Calculated properties

Task: estimate the LAK on r2SCAN geometries result for a Ga atom (bonded to 4 O; 3.37 Å from the defect) at an O vacancy holding two H (charge +2; as one H on metal and a hydroxyl; the missing O was bonded to 4 In; nearest metals In at 2.3 Å, In at 2.3 Å, In at 2.3 Å, In at 2.6 Å and Ga at 3.6 Å) in low-density amorphous InGaZnO$_4$ (5.53 g/cm³) (remark: such values missed their lab check; a learned potential made the glass).
Answer: quadrupole interaction constant C_Q of the ⁷¹Ga nucleus 19.5 MHz

Task: estimate the HSE06-D3(BJ)//r2SCAN+rVV10 result for the reaction InCl3(NMe3)* + NMe3(g) → InCl3(NMe3)2* at a top In atom (originally bonded to 5 O) on bare bixbyite-type In$_2$O$_3$(111) (lateral cell area of 1.78 nm²) (remark: not checked against measurements; a state may be metastable).
Answer: reaction energy of the ligand uptake step -0.03 eV